Simulation summary

| Crystal | Space group | Case | Functional | Remark | Result |
|---|---|---|---|---|---|
| tetragonal K2SbNbO6 | P4/mmm, No. 123 | - | PBEsol | - | cell length a 3.986 Å; cell parameter along the c axis 7.937 Å; volumetric mass density 5.121 g cm⁻³; mean nearest-neighbour (NN) spacing 2.152 Å; minimum first-shell coordination distance d_min of O 1.979 Å; longest O bond length in the first coordination shell 1.993 Å |
| cubic lanthanum disilicide | P4_132, No. 213 | - | PBEsol | without LO-TO splitting | highest phonon wavenumber at q = 0 (without LO–TO splitting) 431 cm⁻¹ |
| hexagonal NaK5Se3 | P-62m, No. 189 | - | PBEsol | without LO-TO splitting | highest phonon wavenumber at q = 0 (without LO–TO splitting) 241 cm⁻¹ |
| orthorhombic Sn3Ge2C | Imm2, No. 44 | - | PET-OMat-S (machine-learned potential) | - | incompressibility 57 GPa |
| hexagonal Hf3P2S3 | P-62m, No. 189 | - | PBEsol | doubtful: the cell is unstable against strain in DFT | elastic modulus C11 255.7 GPa; elastic modulus C12 112.9 GPa; elastic modulus C13 41.65 GPa; elastic modulus C33 158.5 GPa; elastic modulus C44 -129.8 GPa |
| GeTiO3 | Pm-3m | - | PBE | - | volume 11.7 Å³/atom |
| ordered Hf0.5Zr0.5Se0.75S1.25 | - | 2D slab | HSE06 | - | electron affinity (EA) 5.01 eV |
| orthorhombic TiTaSi2 | Cmmm, No. 65 | - | LDA | - | volumetric mass density 8.083 g cm⁻³; mean nearest-neighbour (NN) spacing 2.541 Å; cell length a 3.512 Å; length of lattice vector b 4.470 Å; cell parameter along the c axis 7.459 Å; mean Ta-site bond distance (CN = 12) 2.798 Å |